Simulation summary

diffusion of the O self-interstitial in bulk corundum Al2O3, in the 0 charge state
functional: r2SCAN
remark: this method missed its lab check
migration barrier Em: 1.21 eV

Ta2AlC [P6_3/mmc], Pd_i migration
functional: r2SCAN
remark: not checked against measurements
Em in the (001) plane: 0.67 eV
formation energy of the highest transition state for Pd migration, referenced to bulk Pd: 0.97 eV

diffusion of the pair of substitutional S and a vacancy on Al sites along the Σ5 (310)[001] symmetric tilt grain boundary in CsCl-type IrAl
functional: PBEsol
remark: not checked against measurements
migration barrier along [001]: 1.85 eV

AuAl2 [Fm-3m], Rh diffusion by exchange with a vacancy, on the Al sublattice, in a pair with one Al vacancy
functional: optB86b-vdW on r2SCAN geometries
remark: not checked against measurements; activation energies built on it missed their lab check
activation energy for migration in three dimensions: 1.92 eV
highest saddle-point energy for solute jumps, relative to the most stable solute–vacancy pair: 1.92 eV

NbC [Fm-3m], Pt diffusion by exchange with a vacancy, on the Nb sublattice, in a pair with one Nb vacancy
functional: optB86b-vdW on r2SCAN geometries
remark: not checked against measurements; activation energies built on it missed their lab check
activation energy for migration in three dimensions: 3.88 eV
highest saddle-point energy for solute jumps, relative to the most stable solute–vacancy pair: 3.88 eV

NbSi2 [P6_222], Mg diffusion by exchange with a vacancy, on the Si sublattice, in a pair with one Si vacancy
functional: r2SCAN
remark: not checked against measurements; activation energies built on it missed their lab check
migration energy along [001]: 0.98 eV
upper bound on the migration barrier for three-dimensional diffusion: 1.46 eV
highest saddle-point energy for solute jumps, relative to the most stable solute–vacancy pair: 0.42 eV

diffusion of the interstitial N along the coincidence interface of RuAl(110) with Ta-terminated WC-type TaN(0001), surface cell ratio 6:10, misorientation 24.7°, ε1 = 1.6% and ε2 = -0.5% in TaN
functional: RPBE
remark: the same calculation in r2SCAN missed its lab check; an idealized interface
migration barrier along [001]: 1.70 eV
migration barrier along [1-10]: 1.70 eV
migration barrier along the easiest direction, referenced to bulk: 0.06 eV
migration barrier in the easiest direction minus the bulk's, plus the segregation energy: -1.46 eV

Al8Mo3 [C2/m], Mo_i, unit cell angle β = 101°
functional: RPBE
remark: the same calculation in r2SCAN missed its lab check on diffusion in compounds; its lowest form is Mo on Al's site plus Al interstitial; a lower path may exist
a-axis diffusion barrier: 0.85 eV
sum of defect formation energy and migration barrier along a, stoichiometric crystal at 300 °C: 5.84 eV
saddle-point energy relative to the unreconstructed defect, along a: 0.59 eV
Em along b: 0.76 eV
activation energy Q for diffusion ∥ b, defect formation energy plus migration barrier, stoichiometric compound at 300 °C: 5.75 eV
energy of the saddle point for b-axis diffusion above the unreconstructed defect configuration: 0.51 eV

TiAlN2 [I4_1/amd], Re_i migration, ordered phase of the alloy
functional: optB86b-vdW on r2SCAN geometries
remark: not checked against measurements
activation energy for migration in three dimensions: 1.55 eV
formation energy of the highest transition state for Re migration, referenced to bulk Re: 12.37 eV

Pd2Si [P-62m], Os diffusion by exchange with a vacancy, on the Pd sublattice, in a pair with one Pd vacancy
functional: PBEsol on r2SCAN geometries
remark: not checked against measurements; activation energies built on it missed their lab check
migration energy along [001]: 1.60 eV
upper bound on the migration barrier for three-dimensional diffusion: 2.08 eV
highest saddle-point energy for solute jumps, relative to the most stable solute–vacancy pair: 1.60 eV

Mo2C [Pbcn], Ir diffusion by exchange with a vacancy, replacing molybdenum, paired with a molybdenum vacancy, with a < c < b
functional: PBEsol on r2SCAN geometries
remark: not checked against measurements; activation energies built on it missed their lab check
migration energy along [001]: 2.80 eV
upper bound on Em for in-plane migration in (010): 2.88 eV
upper bound on the migration barrier for three-dimensional diffusion: 2.90 eV
highest saddle-point energy for solute jumps, relative to the most stable solute–vacancy pair: 2.46 eV

TiTaN2 [I4_1/amd], Ag diffusion by exchange with a vacancy, ordered compound, not a random alloy, X_N–V_N pair (X = migrating atom)
functional: r2SCAN
remark: not checked against measurements; activation energies built on it missed their lab check
migration energy along [010]: 2.81 eV
upper bound on the migration barrier for three-dimensional diffusion: 2.87 eV
highest saddle-point energy for solute jumps, relative to the most stable solute–vacancy pair: 1.93 eV

c-BN, V_B-mediated Mg_B diffusion, path: the lowest for long-range travel, charge -4
functional: PBEsol
remark: the pair may not be bound; not checked against measurements
diffusion barrier: 2.97 eV
activation volume for migration (positive when the barrier increases with pressure): 0.5 Å3
strain derivative of the migration barrier for biaxial strain in the (001) plane (tensile positive), minimum over orientations: -137 meV/%
highest slope of migration energy vs. tensile biaxial strain in the (001) plane among hop orientations: 169 meV/%
lowest (signed) strain coefficient of the migration energy among orientations, under uniaxial tension along [110]: -120 meV/%
highest change in migration barrier per unit tensile strain over all orientations, uniaxial stress along [110]: 100 meV/%

HfC [Fm-3m], Ti_i migration
functional: r2SCAN
remark: not checked against measurements
activation energy for migration in three dimensions: 1.88 eV
formation energy of the highest transition state for Ti migration, referenced to bulk Ti: 8.91 eV

IrSi [Pnma], Co_i migration, lattice parameters b < a < c
functional: r2SCAN
remark: not checked against measurements
migration energy along [010]: 2.01 eV
Em in the (100) plane: 2.22 eV
activation energy for migration in three dimensions: 2.33 eV
formation energy of the highest transition state for Co migration, referenced to bulk Co: 3.07 eV

HfB2 [P6/mmm], Ti_i migration
functional: optB86b-vdW on r2SCAN geometries
remark: not checked against measurements
Em in the (001) plane: 0.82 eV
activation energy for migration in three dimensions: 0.85 eV
true interstitial energy above the ground-state configuration on a host lattice site: 0.17 eV
direct interstitial hopping barrier (no intermediate substitutional configuration): 0.64 eV